Relaxed structures from a DFT study of Ar on W's site at the 1/2⟨111⟩ screw dislocation in W (Im-3m)

They can include metastable forms and reference structures, such as a clean host or a free molecule. Learned potentials proposed many of the starting structures, and made any amorphous part.

The defect in the dipole's cell (ArW692), relaxed in PBEsol with the first 510 atoms held:
693
Lattice="27.0911 -24.573 1.3645 27.0911 24.573 -1.3645 0 0 8.1959" pbc="T T T"
W 27.739 21.22 -1.048
W 14.846 12.286 -0.56
W 38.057 12.286 -0.622
W 18.725 10.058 -0.394
W 34.188 10.056 -0.444
W 18.725 14.513 -0.394
W 34.188 14.516 -0.444
W 18.73 5.598 -0.292
W 22.596 7.825 -0.271
W 30.321 7.82 -0.297
W 26.46 10.053 -0.285
W 22.595 12.285 -0.315
W 30.324 12.285 -0.341
W 26.46 14.517 -0.285
W 22.596 16.746 -0.27
W 30.321 16.75 -0.297
W 30.312 3.35 -0.165
W 26.457 5.587 -0.202
W 26.457 18.983 -0.201
W 30.312 21.222 -0.164
W 18.73 1.13 -0.056
W 9.648 3.382 -0.082
W 22.593 3.359 -0.137
W 26.447 1.117 -0.048
W 26.448 23.455 -0.047
W 9.663 7.834 0.073
W 18.719 -3.354 0.215
W 14.889 -1.138 0.218
W 13.558 5.616 0.33
W 13.552 10.061 0.293
W 4.501 -1.111 0.377
W 36.767 14.515 0.355
W 14.84 -5.6 0.491
W 8.349 1.134 0.536
W 17.436 7.83 0.506
W 32.897 7.823 0.546
W 17.432 12.285 0.46
W 32.9 12.285 0.502
W 32.897 16.749 0.546
W 38.052 -10.062 0.614
W 4.494 3.365 0.618
W 21.306 10.056 0.584
W 29.036 10.053 0.603
W 25.172 12.285 0.616
W 21.306 14.514 0.584
W 29.035 14.518 0.603
W 13.577 1.143 0.677
W 17.444 3.369 0.681
W 21.307 5.595 0.679
W 29.031 5.586 0.688
W 25.172 7.822 0.658
W 25.172 16.748 0.659
W 29.031 18.985 0.689
W 10.966 -7.831 0.756
W 10.956 -3.378 0.835
W 25.167 3.355 0.781
W 25.166 21.217 0.783
W 21.302 1.125 0.865
W 29.02 1.113 0.852
W 8.365 5.604 0.854
W 7.092 -5.594 1.009
W 29.011 -3.359 1.044
W 17.446 -1.116 1.026
W 25.157 -1.118 0.955
W 25.147 -18.984 1.107
W 25.147 -5.588 1.108
W 21.292 -3.351 1.072
W 12.257 3.415 1.137
W 12.257 7.837 1.137
W 32.874 -18.973 1.198
W 29.008 -16.746 1.177
W 25.144 -14.517 1.191
W 21.28 -12.286 1.248
W 29.009 -12.286 1.222
W 25.144 -10.054 1.192
W 21.283 -7.821 1.204
W 29.009 -7.825 1.177
W 32.874 -5.599 1.199
W 7.067 -1.116 1.246
W 32.879 -14.514 1.3
W 32.879 -10.059 1.301
W 17.422 -5.593 1.263
W 16.141 10.059 1.327
W 35.477 12.286 1.317
W 16.141 14.512 1.328
W 17.416 -10.056 1.35
W 13.556 -3.378 1.437
W 3.211 1.126 1.408
W 16.149 5.603 1.419
W 35.476 16.746 1.351
W 13.547 -12.287 1.528
W 36.758 -12.287 1.467
W 13.547 -7.831 1.515
W 20.017 7.828 1.501
W 23.884 10.054 1.53
W 31.611 10.053 1.461
W 20.015 12.285 1.454
W 27.748 12.285 1.518
W 23.884 14.516 1.531
W 31.611 14.518 1.461
W 10.935 1.141 1.594
W 7.069 3.37 1.591
W 23.882 5.591 1.617
W 31.605 5.588 1.551
W 27.747 7.82 1.56
W 27.747 16.75 1.561
W 23.882 18.98 1.618
W 31.605 18.983 1.552
W 40.643 -10.062 1.658
W 16.163 1.133 1.737
W 20.019 3.365 1.655
W 27.739 3.351 1.683
W 27.739 21.22 1.684
W 9.673 -5.6 1.781
W 23.876 1.121 1.778
W 27.728 -23.452 1.859
W 20.012 -1.111 1.896
W 27.729 -1.121 1.861
W 10.956 5.617 1.943
W 27.721 -18.98 2.021
W 27.722 -5.591 2.021
W 23.865 -3.352 1.955
W 31.585 -3.365 1.984
W 23.857 -16.751 2.078
W 31.587 -16.744 2.137
W 27.72 -14.516 2.108
W 23.856 -12.286 2.12
W 27.72 -10.055 2.108
W 23.857 -7.821 2.079
W 31.587 -7.828 2.138
W 19.999 -5.588 2.088
W 5.793 -3.355 2.058
W 16.145 -3.365 2.138
W 9.624 -1.138 2.056
W 38.057 12.286 2.11
W 31.589 -12.286 2.185
W 19.993 -10.054 2.177
W 1.929 -1.114 2.218
W 14.85 7.834 2.201
W 14.846 12.286 2.172
W 35.463 -14.513 2.311
W 16.127 -12.286 2.321
W 35.463 -10.06 2.311
W 16.128 -7.826 2.288
W 5.783 1.13 2.329
W 18.725 10.058 2.338
W 34.188 10.056 2.288
W 18.725 14.513 2.338
W 34.188 14.516 2.288
W 14.865 3.382 2.354
W 18.73 5.598 2.44
W 30.321 7.82 2.435
W 26.46 10.053 2.447
W 22.595 12.285 2.417
W 30.324 12.285 2.391
W 26.46 14.517 2.447
W 30.321 16.75 2.435
W 39.348 -12.287 2.501
W 12.256 -10.059 2.502
W 12.257 -5.603 2.502
W 12.258 -1.144 2.499
W 26.457 5.587 2.53
W 22.596 7.825 2.461
W 22.596 16.746 2.462
W 26.457 18.983 2.531
W 9.648 3.382 2.65
W 22.593 3.359 2.595
W 30.312 3.35 2.567
W 30.312 21.222 2.568
W 18.73 1.13 2.676
W 26.447 1.117 2.684
W 26.448 23.455 2.685
W 22.584 -1.114 2.787
W 30.302 -1.126 2.774
W 9.663 7.834 2.805
W 26.437 -21.217 2.856
W 8.368 -3.366 2.867
W 18.719 -3.354 2.947
W 26.438 -3.355 2.857
W 30.297 -18.976 2.959
W 26.432 -16.749 2.979
W 22.568 -14.518 3.035
W 26.432 -12.285 3.023
W 22.568 -10.053 3.035
W 26.432 -7.823 2.98
W 22.573 -5.587 2.95
W 30.297 -5.596 2.959
W 14.889 -1.138 2.95
W 13.552 10.061 3.025
W 34.168 -16.743 3.132
W 30.298 -14.515 3.054
W 18.704 -12.286 3.137
W 30.298 -10.057 3.055
W 18.707 -7.823 3.093
W 34.168 -7.831 3.133
W 4.501 -1.111 3.109
W 13.558 5.616 3.062
W 36.767 14.515 3.087
W 34.172 -12.286 3.178
W 14.84 -5.6 3.223
W 17.436 7.83 3.238
W 17.432 12.285 3.192
W 32.9 12.285 3.234
W 38.052 -14.512 3.345
W 14.837 -10.058 3.283
W 38.052 -10.062 3.346
W 8.349 1.134 3.268
W 32.897 7.823 3.278
W 21.306 10.056 3.316
W 29.036 10.053 3.335
W 25.172 12.285 3.348
W 21.306 14.514 3.316
W 29.035 14.518 3.335
W 32.897 16.749 3.278
W 13.577 1.143 3.409
W 4.494 3.365 3.35
W 17.444 3.369 3.413
W 21.307 5.595 3.411
W 29.031 5.586 3.42
W 25.172 7.822 3.39
W 25.172 16.748 3.391
W 29.031 18.985 3.421
W 10.966 -7.831 3.488
W 25.167 3.355 3.513
W 25.166 21.217 3.515
W 10.956 -3.378 3.567
W 21.302 1.125 3.597
W 29.02 1.113 3.584
W 8.365 5.604 3.586
W 7.092 -5.594 3.741
W 25.157 -1.118 3.687
W 29.011 -21.213 3.774
W 25.147 -18.984 3.839
W 25.147 -5.588 3.84
W 21.292 -3.351 3.804
W 29.011 -3.359 3.776
W 17.446 -1.116 3.758
W 32.874 -18.973 3.93
W 29.008 -16.746 3.909
W 25.144 -14.517 3.923
W 25.144 -10.054 3.924
W 21.283 -7.821 3.936
W 29.009 -7.825 3.909
W 32.874 -5.599 3.931
W 12.257 3.415 3.869
W 12.257 7.837 3.869
W 32.879 -14.514 4.032
W 21.28 -12.286 3.98
W 29.009 -12.286 3.954
W 32.879 -10.059 4.033
W 17.422 -5.593 3.995
W 7.067 -1.116 3.978
W 35.477 12.286 4.049
W 17.416 -10.056 4.082
W 3.211 1.126 4.14
W 16.141 10.059 4.059
W 16.141 14.512 4.06
W 35.476 16.746 4.083
W 36.758 -12.287 4.199
W 13.547 -7.831 4.247
W 13.556 -3.378 4.169
W 16.149 5.603 4.151
W 20.017 7.828 4.233
W 31.611 10.053 4.193
W 20.015 12.285 4.186
W 31.611 14.518 4.193
W 13.547 -12.287 4.26
W 10.935 1.141 4.326
W 7.069 3.37 4.323
W 23.882 5.591 4.349
W 31.605 5.588 4.283
W 27.747 7.82 4.292
W 23.884 10.054 4.262
W 27.748 12.285 4.25
W 23.884 14.516 4.263
W 27.747 16.75 4.293
W 31.605 18.983 4.283
W 40.643 -10.062 4.39
W 20.019 3.365 4.387
W 27.739 3.351 4.415
W 23.882 18.98 4.35
W 27.739 21.22 4.416
W 9.673 -5.6 4.513
W 16.163 1.133 4.469
W 23.876 1.121 4.51
W 27.728 -23.452 4.591
W 20.012 -1.111 4.628
W 27.729 -1.121 4.593
W 23.865 -3.352 4.687
W 31.585 -3.365 4.716
W 10.956 5.617 4.675
W 27.721 -18.98 4.753
W 23.857 -16.751 4.81
W 27.72 -14.516 4.84
W 27.72 -10.055 4.84
W 23.857 -7.821 4.811
W 19.999 -5.588 4.82
W 27.722 -5.591 4.753
W 5.793 -3.355 4.79
W 9.624 -1.138 4.788
W 38.057 12.286 4.842
W 31.587 -16.744 4.869
W 23.856 -12.286 4.852
W 31.589 -12.286 4.917
W 19.993 -10.054 4.909
W 31.587 -7.828 4.87
W 16.145 -3.365 4.87
W 14.85 7.834 4.933
W 14.846 12.286 4.904
W 35.463 -14.513 5.043
W 35.463 -10.06 5.043
W 16.128 -7.827 5.02
W 1.929 -1.114 4.95
W 34.188 10.056 5.02
W 34.188 14.516 5.02
W 16.127 -12.286 5.053
W 5.783 1.13 5.061
W 14.865 3.382 5.086
W 18.725 10.058 5.07
W 22.595 12.285 5.149
W 30.324 12.285 5.123
W 18.725 14.513 5.07
W 39.348 -12.287 5.233
W 12.256 -10.059 5.234
W 12.257 -5.603 5.234
W 12.258 -1.144 5.231
W 18.73 5.598 5.172
W 22.596 7.825 5.193
W 30.321 7.82 5.167
W 26.46 10.053 5.179
W 26.46 14.517 5.179
W 22.596 16.746 5.194
W 30.321 16.75 5.167
W 22.593 3.359 5.327
W 30.312 3.35 5.299
W 26.457 5.587 5.262
W 26.457 18.983 5.263
W 30.312 21.222 5.3
W 18.73 1.13 5.408
W 26.447 1.117 5.416
W 9.648 3.382 5.382
W 26.448 23.455 5.417
W 22.584 -1.114 5.519
W 30.302 -1.126 5.506
W 9.663 7.834 5.537
W 26.437 -21.217 5.588
W 8.368 -3.366 5.599
W 26.438 -3.355 5.589
W 30.297 -18.976 5.691
W 26.432 -16.749 5.711
W 26.432 -7.823 5.712
W 22.573 -5.587 5.682
W 30.297 -5.596 5.691
W 18.719 -3.354 5.679
W 14.889 -1.138 5.682
W 22.568 -14.518 5.767
W 30.298 -14.515 5.786
W 26.432 -12.285 5.755
W 22.568 -10.053 5.767
W 30.298 -10.057 5.786
W 18.707 -7.823 5.825
W 4.501 -1.111 5.841
W 13.558 5.616 5.794
W 13.552 10.061 5.757
W 36.767 14.515 5.819
W 34.168 -16.743 5.864
W 18.704 -12.286 5.869
W 34.172 -12.286 5.91
W 34.168 -7.831 5.865
W 17.432 12.285 5.924
W 14.837 -10.058 6.015
W 14.84 -5.6 5.955
W 8.349 1.134 6
W 17.436 7.83 5.97
W 32.897 7.823 6.01
W 21.306 10.056 6.048
W 32.9 12.285 5.966
W 21.306 14.514 6.048
W 32.897 16.749 6.01
W 38.052 -14.512 6.077
W 38.052 -10.062 6.078
W 13.577 1.143 6.141
W 4.494 3.365 6.082
W 17.444 3.369 6.145
W 21.307 5.595 6.143
W 25.172 7.822 6.122
W 29.036 10.053 6.067
W 25.172 12.285 6.08
W 29.035 14.518 6.067
W 25.172 16.748 6.123
W 10.966 -7.831 6.22
W 25.167 3.355 6.245
W 29.031 5.586 6.152
W 29.031 18.985 6.153
W 25.166 21.217 6.247
W 10.956 -3.378 6.299
W 21.302 1.125 6.329
W 29.02 1.113 6.316
W 8.365 5.604 6.318
W 25.157 -1.118 6.419
W 29.011 -21.213 6.506
W 7.092 -5.594 6.473
W 21.292 -3.351 6.536
W 29.011 -3.359 6.508
W 17.446 -1.116 6.49
W 25.147 -18.984 6.571
W 29.008 -16.746 6.641
W 29.009 -7.825 6.641
W 25.147 -5.588 6.572
W 12.257 3.415 6.601
W 12.257 7.837 6.601
W 32.874 -18.973 6.662
W 25.144 -14.517 6.655
W 21.28 -12.286 6.712
W 29.009 -12.286 6.686
W 25.144 -10.054 6.655
W 21.283 -7.821 6.668
W 17.422 -5.593 6.727
W 32.874 -5.599 6.663
W 7.067 -1.116 6.71
W 32.879 -14.514 6.764
W 17.416 -10.056 6.814
W 32.879 -10.059 6.765
W 16.141 10.059 6.791
W 35.477 12.286 6.781
W 16.141 14.512 6.792
W 35.476 16.746 6.815
W 36.758 -12.287 6.931
W 13.556 -3.378 6.901
W 3.211 1.126 6.872
W 16.149 5.603 6.883
W 31.611 10.053 6.925
W 20.015 12.285 6.918
W 31.611 14.518 6.926
W 13.547 -12.287 6.992
W 13.547 -7.831 6.979
W 31.605 5.588 7.015
W 20.017 7.828 6.965
W 27.747 7.82 7.024
W 23.884 10.054 6.994
W 27.748 12.285 6.982
W 23.884 14.516 6.995
W 27.747 16.75 7.025
W 31.605 18.983 7.016
W 40.643 -10.062 7.122
W 10.935 1.141 7.058
W 7.069 3.37 7.055
W 20.019 3.365 7.119
W 27.739 3.351 7.147
W 23.882 5.591 7.081
W 23.882 18.98 7.082
W 9.673 -5.6 7.245
W 16.163 1.133 7.201
W 23.876 1.121 7.242
W 27.728 -23.452 7.323
W 27.729 -1.121 7.325
W 23.865 -3.352 7.419
W 31.585 -3.365 7.448
W 20.012 -1.111 7.36
W 10.956 5.617 7.407
W 27.721 -18.98 7.485
W 23.857 -16.751 7.542
W 23.857 -7.821 7.543
W 27.722 -5.591 7.485
W 5.793 -3.355 7.522
W 9.624 -1.138 7.52
W 31.587 -16.744 7.601
W 27.72 -14.516 7.572
W 23.856 -12.286 7.584
W 31.589 -12.286 7.649
W 19.993 -10.054 7.641
W 27.72 -10.055 7.572
W 31.587 -7.828 7.602
W 19.999 -5.588 7.552
W 16.145 -3.365 7.602
W 1.929 -1.114 7.682
W 14.85 7.834 7.665
W 35.463 -14.513 7.775
W 16.127 -12.286 7.785
W 35.463 -10.06 7.775
W 16.128 -7.827 7.752
W 5.783 1.13 7.793
W 14.865 3.382 7.819
W 39.348 -12.287 7.966
W 12.256 -10.059 7.966
W 12.257 -5.603 7.966
W 12.258 -1.144 7.963
W 30.302 -1.126 8.238
W 26.437 -21.217 8.32
W 8.368 -3.366 8.331
W 26.438 -3.355 8.321
W 22.584 -1.114 8.251
W 30.297 -18.976 8.423
W 26.432 -16.749 8.443
W 26.432 -7.823 8.444
W 22.573 -5.587 8.414
W 30.297 -5.596 8.423
W 22.568 -14.518 8.499
W 30.298 -14.515 8.518
W 26.432 -12.285 8.487
W 22.568 -10.053 8.499
W 30.298 -10.057 8.519
W 34.168 -16.743 8.596
W 18.704 -12.286 8.601
W 34.172 -12.286 8.642
W 18.707 -7.823 8.557
W 34.168 -7.831 8.597
W 14.837 -10.058 8.748
W 38.052 -14.512 8.809
W 29.011 -21.213 9.238
W 34.176 5.588 -0.305
W 44.526 5.618 -0.084
W 34.162 1.102 -0.039
W 43.26 -1.157 0.114
W 34.16 -3.37 0.238
W 47.113 -3.372 0.217
W 40.635 7.833 0.208
W 38.024 -1.143 0.28
W 50.969 -1.125 0.388
W 40.581 3.441 0.353
W 36.766 10.057 0.377
W 38.04 -5.613 0.525
W 47.1 1.102 0.45
W 36.75 5.599 0.524
W 21.308 18.974 0.648
W 32.882 3.347 0.736
W 47.097 5.593 0.717
W 41.935 -7.835 0.793
W 41.943 -3.402 0.796
W 43.273 3.418 0.772
W 36.726 1.099 0.9
W 45.819 -5.603 1.008
W 32.873 -1.133 0.994
W 43.219 7.834 0.956
W 21.284 -16.75 1.203
W 49.684 -3.363 1.198
W 45.833 -1.145 1.19
W 39.347 10.06 1.165
W 36.741 -3.38 1.259
W 42.039 1.152 1.301
W 39.336 5.609 1.267
W 17.415 -14.515 1.362
W 36.753 -7.834 1.422
W 49.678 1.109 1.386
W 35.471 7.826 1.393
W 40.649 -1.165 1.522
W 45.825 3.361 1.549
W 20.017 16.743 1.48
W 40.633 -5.613 1.602
W 35.448 3.348 1.618
W 44.524 -7.835 1.833
W 31.592 1.109 1.769
W 39.307 1.127 1.823
W 23.867 -21.223 1.941
W 44.533 -3.377 1.912
W 41.935 5.625 1.944
W 41.927 10.059 1.941
W 35.447 -1.14 1.97
W 19.993 -14.518 2.181
W 35.454 -5.604 2.207
W 48.399 -1.131 2.168
W 44.569 1.1 2.244
W 38.05 7.831 2.192
W 52.248 1.116 2.309
W 39.328 -3.391 2.359
W 48.39 3.345 2.408
W 38.001 3.373 2.442
W 34.177 5.587 2.427
W 39.343 -7.838 2.47
W 44.515 5.599 2.65
W 43.236 -5.613 2.69
W 34.159 1.105 2.694
W 43.261 -1.18 2.848
W 22.575 -18.987 2.943
W 40.635 7.832 2.942
W 34.161 -3.37 2.969
W 47.11 -3.372 2.951
W 38.011 -1.16 3
W 18.708 -16.744 3.104
W 50.969 -1.125 3.121
W 40.601 3.375 3.058
W 36.766 10.056 3.109
W 47.108 1.102 3.191
W 38.039 -5.612 3.253
W 36.75 5.599 3.256
W 21.308 18.974 3.381
W 41.936 -7.837 3.525
W 41.932 -3.405 3.516
W 32.881 3.349 3.468
W 43.24 3.348 3.506
W 47.09 5.591 3.45
W 36.721 1.103 3.624
W 45.82 -5.604 3.739
W 32.874 -1.135 3.726
W 43.221 7.831 3.692
W 41.942 1.014 3.824
W 21.285 -16.751 3.935
W 49.684 -3.363 3.93
W 45.832 -1.142 3.916
W 39.346 10.06 3.897
W 36.737 -3.38 3.994
W 39.338 5.607 4
W 17.414 -14.514 4.094
W 49.678 1.109 4.117
W 35.471 7.826 4.125
W 36.753 -7.835 4.154
W 20.016 16.742 4.213
W 40.635 -5.619 4.335
W 40.601 -1.226 4.252
W 45.826 3.348 4.268
W 35.448 3.349 4.352
W 31.591 1.108 4.502
W 39.223 1.113 4.54
W 44.525 -7.834 4.565
W 23.867 -21.222 4.673
W 44.529 -3.37 4.652
W 35.444 -1.138 4.703
W 41.922 5.601 4.664
W 41.927 10.059 4.672
W 19.993 -14.518 4.913
W 35.455 -5.604 4.939
W 48.399 -1.133 4.903
W 38.053 7.83 4.923
W 44.547 1.09 4.984
W 52.248 1.116 5.041
W 39.316 -3.41 5.09
W 48.387 3.347 5.141
W 39.343 -7.838 5.203
W 38.008 3.379 5.169
W 34.176 5.588 5.159
W 43.233 -5.611 5.422
W 34.159 1.103 5.425
W 44.507 5.583 5.379
W 43.235 -1.167 5.563
W 22.574 -18.987 5.674
W 34.16 -3.371 5.701
W 47.11 -3.367 5.682
W 38.018 -1.155 5.739
W 40.636 7.834 5.673
W 18.708 -16.745 5.833
W 40.607 3.383 5.76
W 36.766 10.056 5.841
W 50.968 -1.124 5.853
W 47.11 1.102 5.916
W 38.041 -5.61 5.991
W 36.751 5.599 5.991
W 21.307 18.974 6.112
W 41.94 -3.408 6.248
W 32.881 3.347 6.2
W 43.293 3.401 6.246
W 47.092 5.589 6.179
W 41.936 -7.837 6.257
W 36.73 1.099 6.365
W 43.216 7.829 6.419
W 45.818 -5.602 6.469
W 32.873 -1.134 6.458
W 39.347 10.06 6.629
W 21.284 -16.75 6.667
W 36.74 -3.375 6.728
W 49.685 -3.363 6.662
W 45.824 -1.14 6.651
Ar 41.692 1.176 6.669
W 39.341 5.606 6.724
W 17.415 -14.514 6.827
W 36.753 -7.836 6.885
W 49.675 1.11 6.852
W 35.472 7.826 6.856
W 20.016 16.743 6.944
W 40.617 -1.259 6.971
W 45.828 3.355 7.012
W 40.636 -5.615 7.069
W 35.449 3.349 7.08
W 31.591 1.109 7.234
W 44.525 -7.834 7.297
W 39.256 1.118 7.324
W 23.867 -21.223 7.405
W 44.533 -3.379 7.382
W 35.446 -1.141 7.435
W 41.929 5.609 7.399
W 41.927 10.06 7.405
W 19.994 -14.516 7.645
W 48.395 -1.132 7.633
W 35.454 -5.604 7.67
W 44.548 1.113 7.723
W 38.053 7.832 7.656
W 39.337 -3.38 7.826
W 52.249 1.116 7.772
W 39.342 -7.839 7.934
W 48.385 3.347 7.872
W 38.003 3.368 7.911
W 43.234 -5.612 8.154
W 22.575 -18.987 8.406
W 18.707 -16.748 8.562
